Computed values

Calculations on a single Co adatom on the Ir(111) surface (unreacted with the surface) with RPBE (remark: the same calculation in r2SCAN+rVV10 missed its lab check) yield a −E$_{ads}$, relative to the free atom (positive for stable adsorption) of 3.43 eV.
Calculations on ZrHg3 [Pm-3m] (r2SCAN structure) with LAK + Boltzmann transport with a constant relaxation time (remark: the same calculation in r2SCAN missed its lab check on Hall coefficients for a constant mean free path; the lattice has imaginary phonons at 295 K in one or more functionals; the mean Hall coefficient's sign depends on the scattering that is assumed) yield a low-field Hall coefficient R$_0$ at T = 295 K of -2.53 ×10⁻¹⁰ m³/C.
With r2SCAN+rVV10, we obtain for the reaction P-O + NH3 → P-NH2 + H-O of one molecule with one P-O bond in PSG with a 1:8 P:Si atomic ratio (modeled as Si$_{32}$P$_4$O$_{74}$) (at one 1.56 Å bond picked as typical, with the attacked P bonded to 4 O, and the leaving O to 1 P and 1 Si at an angle of 143° to the bond, at the transition state) (remark: the glass is a bond-switching model; the highest of 2 saddles; the H passes by way of another atom; a higher saddle may lie on the way) a net Bader charge of the phosphorus atom under attack of 3.67 e, an AIM charge on the departing oxygen atom of -1.58 e, a Bader effective charge of the N atom originating from the molecule of -1.41 e and an AIM charge on the hydrogen atom being transferred of 0.58 e.
With ωB97X-D3(BJ), we obtain for gaseous Al(iPr)Cl2⁺ (doublet, cation of: dichloro(isopropyl)aluminium) a r(Al-C) (center to ligand) of 2.133 Å, a r(Al-Cl) (center to ligand) of 2.031 Å, a C–Al–Cl valence angle of 111 deg and a θ(Cl–Al–Cl) of 138 deg.
With RPBE//rev-vdW-DF2, we obtain for the reaction 3 AlH3(N(CH3)3)(g) + 2 MoOF4(g) → Mo(s) + MoO2F2(g) + 3 AlHF2(g) + 3 N(CH3)3(g) + 3 H2(g) (remark: this method missed its lab check, putting depositions too far uphill) a reaction energy (electronic) of -5.06 eV, a ΔG$_{rxn}$ (200 °C, each gas at 1 bar) of -8.69 eV, a ΔG$_{rxn}$ (300 °C, each gas at 1 bar) of -9.38 eV and a ΔG$_{rxn}$ (400 °C, each gas at 1 bar) of -10.08 eV.
Calculations on the cleavage of the Si–N bond by H$_3$PO$_4$ in water for the Si(OH)$_3$-NHCH$_3$ cluster model of SiCN (3 further explicit waters, etchant at 1 mol/L, associative path) with ωB97M-V/SMD//B3LYP-D4 (remark: this method missed its lab check) yield a ΔG of the reactant complex vs. separated reactants (25 °C) of -17.5 kJ mol⁻¹, a ΔG$_{TS1}$ relative to the sum of the isolated reactants (Si–O bond making, T = 25 °C) of -5.4 kJ mol⁻¹, a free energy of the adduct intermediate relative to the isolated reactants at 25 °C of -39.2 kJ mol⁻¹, a Gibbs free energy ΔG at 25 °C of the second transition state, in which the Si–N bond breaks and H is transferred, referenced to infinitely separated reactants of -9.8 kJ mol⁻¹ and a ΔG of the product complex vs. separated reactants (25 °C) of -80.6 kJ mol⁻¹.
Calculations on BC* dissociation into B* and C* on Ru(10$\bar{1}$5) with RPBE//rev-vdW-DF2 yield an activation energy from the adsorbed reactant of 0.98 eV.
Calculations on the second transition structure along the aqueous pathway for H$_3$O⁺-assisted Si–O scission by H$_3$PO$_4$ in SiO$_2$ modeled as a Si(OSiH$_3$)F$_2$-OSiH$_3$ cluster (3 further explicit waters, etchant at 1 mol/L, its parts already together, associative path; at this point: H transfer) with ωB97M-V/SMD//B3LYP-D4 yield a WBI of the Si–O bond to the leaving group of 0.70, an intrinsic atomic orbital (IAO) charge on the Si center of 1.98 e and an IAO charge q(O) of the leaving atom of -1.01 e.
With transition-state theory on rev-vdW-DF2//r2SCAN+rVV10, we obtain for the reaction Hf(NEtMe)4 → Hf(NEtMe)3* + NEtMe* (Hf(NEtMe)4 = tetrakis(ethylmethylamido)hafnium) at a full inhibitor layer of butanal (bound by butanal → C4H7O* + ½ H2; 4.0 per nm²) on bare W(110) (1.48 nm² cell, gas at 10 Pa) (remark: not checked against measurements; from a constrained structure, not a true saddle; the inhibitors move aside, over an unknown barrier; with estimated vibrations) a decadic logarithm of the rate coefficient in s⁻¹ for reaction out of the adsorbed state at 250 °C of -31.4.
With a mean-field microkinetic model on RPBE//rev-vdW-DF2 (worse than guessing on published processes), we obtain for IrAl thermal ALD on Al/Ir-terminated IrAl(110) using IrH(PF$_3$)$_4$ followed by Al(CH$_3$CH(CH$_2$)CH$_3$)3 (doses: 10 Pa for 2 s then 100 Pa for 10 s, with 5 s purges) (remark: this model missed its lab check; growth from the precursor alone may be false; no growth of IrAl; that may be false, as this functional puts deposition too far uphill) a net Al deposition per ALD cycle at 400 °C of 0.00 atoms/nm² and a net Ir deposition per ALD cycle at 400 °C of 0.00 atoms/nm².
With RPBE ΔSCF on r2SCAN+rVV10 geometries, we obtain for a surface Si atom (bonded to 4 Ni and Si, and to N of the adsorbate; level with the adsorbate-free surface's top heavy atom) beside intact adsorbed pyridine on clean (010)-oriented NiSi surface (Pnma convention, b shorter than a and c) (coverage 0.89 per nm²) (remark: its lab check passed, but had no case like this; the thin slab distorts; the surface is metastable, as it has a lower form) a Si 2p3/2 core-level binding energy relative to E$_F$ (calibrated against one experimental peak) of 99.83 eV and a Si 2p3/2 relative binding energy (substrate line set to zero) of 0.15 eV.
With optB88-vdW//rev-vdW-DF2, we obtain for the reaction CN* → C* + N* on Si-terminated C49-TiSi2(021) (axes a < c < b) (remark: not checked against measurements) a reaction energy relative to isolated adsorbed species, without coadsorbate interactions of -1.41 eV.
With LAK on r2SCAN geometries, we obtain for an O atom (bonded to 2 In, 1 Ga and 1 Zn; 3.95 Å from the defect) at interstitial H (charge -1; as a hydroxyl; nearest metals Ga at 2.6 Å, Zn at 2.6 Å, Zn at 2.8 Å, In at 2.9 Å and In at 3.1 Å) in amorphous-phase InGaZnO$_4$ (remark: such values missed their lab check; a learned potential made the glass; metals trap two of the electrons, and in HSE06 such forms are almost never as stable as charge +1) a ¹⁷O quadrupolar coupling constant C_Q of 4.11 MHz.
Calculations on Zn on Si's site in 3C-SiC [F-43m] (charge -2, no free-carrier scattering, 1e20 defects/cm³, 300 K, relaxation-time approximation) with r2SCAN + T-matrix and Boltzmann transport (remark: this method missed its lab check on dopants that give free carriers; the defect's scattering is probably a little low; may not be converged in the phonon mesh) yield a cut-off frequency below which phonon modes account for 50% of the lattice heat conduction of 2.2 THz and a phonon mean-free-path threshold below which 50% of heat conduction occurs of 2100 nm.
Calculations on the gas-phase ligand-exchange reaction SiBr$_4$ + Al(CH$_3$)$_2$Cl → SiBr$_3$Cl + Al(CH$_3$)$_2$Br with PBE0-D3(BJ)//ωB97X-D3(BJ) (remark: not checked against measurements) yield a singlet TS enthalpy relative to isolated reactants (T = 298 K) of 49.7 kJ mol⁻¹.
Calculations on the solution-phase oxidation by ClO⁻ of the Si–Si linkage in Si(SiH$_3$)F$_2$–SiH$_3$ (a cluster mimicking silicon, with water as solvent) (3 further explicit waters, etchant at 1 mol/L, an alternative to the lowest path found, multistep oxidation) with r2SCAN-D4/SMD//B3LYP-D4 (remark: this method missed its lab check) yield an activation free energy at 25 °C (largest rise from the reactants or any earlier minimum) of 32.5 kJ mol⁻¹.
With r²SCAN, we obtain for P migration by the vacancy mechanism in wurtzite GaN [P63mc] (path: the lowest for long-range travel, on N's site, paired with a vacancy of N, charge +1) (remark: a rival form or path lies close; a doubtful electronic state; not checked against measurements) a migration barrier at a hydrostatic volumetric strain of -1.5% of 4.418 eV, a migration barrier at a hydrostatic volumetric strain of +1.5% of 4.318 eV, a hopping barrier for (001) biaxial strain of -2% of 4.598 eV, a hopping barrier for (001) biaxial strain of +2% of 4.111 eV, an E$_m$ under [100] uniaxial stress at -1% strain (most favourable orientation) of 4.344 eV and an E$_m$ under [100] uniaxial stress at +1% strain (most favourable orientation) of 4.289 eV.
With optB88-vdW//rev-vdW-DF2, we obtain for C2H4 adsorbed on Al/Rh-terminated RhAl(110) (remark: the same calculation in rev-vdW-DF2 missed its lab check) an adsorption energy, with more negative values meaning stronger binding of -1.03 eV and a formation energy with CH$_4$(g) and H$_2$(g) as reference states of 1.28 eV.
With transition-state theory on rev-vdW-DF2//r2SCAN+rVV10, we obtain for the reaction C3H9Si* + NH3 → C3H11NSi + H* at a full inhibitor layer of (dimethylamino)trimethylsilane (bound by SiMe3(NMe2) + H* → SiC3H9* + C2H7N; 2.8 per nm²) on amorphous SiO$_2$ with 4.1 OH per 100 Å² of surface (1.45 nm² cell, gas at 10 Pa) (remark: r2SCAN+rVV10 missed its lab check on layers' densities and losses; one patch of a glass that a learned potential made; the loss may only thin the layer; the slab has a lower form) a log10 of the site-normalized net reaction rate in s⁻¹ at 150 °C, with competing channels neglected of -11.5, a log10 of the site-normalized net reaction rate in s⁻¹ at 250 °C, with competing channels neglected of -9.3, a log10 of the site-normalized net reaction rate in s⁻¹ at 350 °C, with competing channels neglected of -7.8 and a log10 of the site-normalized net reaction rate in s⁻¹ at 450 °C, with competing channels neglected of -6.7.
With PBE0-D3(BJ)//ωB97X-D3(BJ), we obtain for the gas-phase dissociative ionization e⁻ + ReO(OMe) → Re(OMe) + O⁺ + 2 e⁻ (remark: not checked against measurements) a thermochemical threshold E$_{th}$(0 K) of 20.83 eV.
With r2SCAN+rVV10, we obtain for interstitial Zn in 2H-WS2 [P63/mmc] a Bader charge of the Zn atom in charge state +2 of 1.08 e, a Bader charge of the Zn atom in charge state +1 of 0.91 e and a Bader charge of the Zn atom in charge state 0 of 0.75 e.
Calculations on the reaction N-SiH2Cl* + N2H4 → N-SiH2(NHNH2)* + HCl (co-reactant's ligand exchange; following N-H* + SiH2Cl2 → N-SiH2Cl* + HCl; the grafted Si is bonded to one NH of the surface) on β-Si$_3$N$_4$(0001) surface with 6.0 NH$_2$/nm² and 6.0 NH/nm² (1.50 nm² cell) with ωB97M-V//r2SCAN+rVV10 with a CCSD(T) cluster correction (remark: not checked against measurements) yield an adsorption energy of the reactant before it reacts (negative values mean binding) of -0.45 eV.
With B2GP-PLYP-D3(BJ)//ωB97X-D3(BJ), we obtain for the gas-phase dissociative ionization e⁻ + SiMeCl → SiCl⁺ + CH3 + 2 e⁻ (remark: not checked against measurements) a thermochemical threshold E$_{th}$(0 K) of 10.32 eV.
Calculations on the gas-phase dissociative ionization e⁻ + SiHMeCl → SiHCl + CH3⁺ + 2 e⁻ with B2GP-PLYP-D3(BJ)//ωB97X-D3(BJ) (remark: not checked against measurements) yield a thermochemical threshold E$_{th}$(0 K) of 12.24 eV.
With DD-RSH-CAM + a hydrogenic model with r2SCAN's band mass, we obtain for substitutional fluorine on the oxygen site in β-gallium oxide (on the 4i site with 3 Ga neighbours at a mean 1.91 Å) (remark: the host's gap may be too wide; this method missed its lab check) a donor level (1+/0) above E$_v$ of 5.72 eV and a donor level (1+/0) below E$_c$ of 0.03 eV.
Calculations on the second transition state in the aqueous cleavage of the Si-N bond of Si(OH)2-NH in the ring Si(OH)2NH(SiH2NH)3 (a cluster model of silicon nitride) by OH⁻ (3 further explicit waters, etchant at 1 mol/L, associative path; at this point: H transfer) with B3LYP-D4/C-PCM yield a d(Si–N) for the bond to the leaving group of 1.845 Å and an imaginary frequency (absolute value) of 607 cm^-1.
Calculations on a surface Hf atom (bonded to 4 O and 2 F, and to O of the adsorbate; 3.4 Å below the adsorbate-free surface's top heavy atom) beside reacted MoO2Cl2 (split into ClMoO2 (on Hf and O) and Cl (on Hf)) on amorphous HfO$_2$ bearing 6.7 fluorine atoms per square nanometer (coverage 0.84 per nm²) with r2SCAN on r2SCAN+rVV10 geometries (remark: one small patch, and a learned potential made the glass; the surface is metastable, as it has a lower form; other products may be lower) yield a ground-state Bader charge of Hf of 2.67 e and a net Bader charge of the core-ionized hafnium atom, core-hole charge included of 2.83 e.
With r2SCAN+rVV10, we obtain for the reaction Si-O + HF → Si-F + H-O of one molecule with one Si-O bond in amorphous organosilicate dielectric (SiCOH) averaging 0.33 methyl groups per silicon atom (simulated as Si$_{30}$C$_{10}$O$_{55}$H$_{30}$) (at one 1.63 Å bond picked for a low product, with the attacked Si bonded to 3 O and 1 C, and the leaving O to 2 Si at an angle of 151° to the bond) (remark: not checked against measurements; the glass is a bond-switching model) a reactant complex energy with respect to the isolated molecule and the empty glass of -0.14 eV.
Calculations on La$_3$Ni$_2$B$_2$N$_3$ [I4/mmm] (r2SCAN structure) with r2SCAN + Boltzmann transport with a constant mean free path (remark: this method missed its lab check; so anisotropic that a polycrystal's value can lie far from the mean) yield an ordinary R$_H$ at 295 K (H ∥ a, low-field limit, negative if electron-like) of -4.20 ×10⁻¹⁰ m³/C, an ordinary Hall coefficient R$_0$ in the low-field limit (T = 295 K, H ∥ c, negative for electrons) of -1.36 ×10⁻¹⁰ m³/C and a low-field ordinary Hall constant at 295 K, averaged over field directions (positive if hole-like) of -3.25 ×10⁻¹⁰ m³/C.
With PBE0-D3(BJ)/SMD//B3LYP-D4, we obtain for the aqueous cleavage of the P-O bond of [PH(O)2-OPH(O)2]²⁻ by water (3 further explicit waters, in pure water, associative path) (remark: this method missed its lab check; the change with temperature is unreliable; continuum solvation is poor at so high a charge) a common logarithm of the transition-state theory (TST) rate per bond per second in pure water at 80 °C of -6.4 and a common logarithm of the transition-state theory (TST) rate per bond per second in pure water at 160 °C of -4.3.
With r2SCAN+rVV10, we obtain for a freestanding (001)-oriented ZrO$_2$ thin film 6 cation layers thick, cut from the ferroelectric orthorhombic Pca2_1 phase (polar axis c, with 1 × (O replaced by N on the positive face and O replaced by F on the negative face) per 27 Å² cell) (remark: not checked against measurements) a ⟨d$_M$–F⟩ for μ_2-F at the negative polar surface of 2.15 Å, an average Bader charge of F bonded to 2 cations at the negative polar face of -0.77 e, a ⟨d$_M$–O⟩ for μ_2-O at the negative polar surface of 1.99 Å, an average Bader charge of O bonded to 2 cations at the negative polar face of -1.20 e, a ⟨d$_M$–O⟩ for μ_3-O at the negative polar surface of 2.18 Å and an average Bader charge of O bonded to 3 cations at the negative polar face of -1.35 e.
Calculations on a surface Cu atom (bonded to H and 9 Cu, and to Si of the adsorbate; 0.1 Å above the adsorbate-free surface's top heavy atom; one of 2 alike) beside intact adsorbed SiH3(NiPr2) on clean (111) surface of copper (coverage 1.14 per nm²) with r2SCAN ΔSCF on r2SCAN+rVV10 geometries (remark: its lab check passed, but had no case like this; at best metastable, as a reacted form is lower) yield a Cu 2p3/2 core-level binding energy relative to E$_F$ (calibrated against one experimental peak) of 933.31 eV, a Cu 2p3/2 relative binding energy (substrate line set to zero) of 0.51 eV, an initial-state term of ΔE$_B$(Cu 2p3/2) relative to the substrate line of 0.71 eV and a final-state (screening) contribution to the Cu 2p3/2 binding energy shift from the substrate line of -0.20 eV.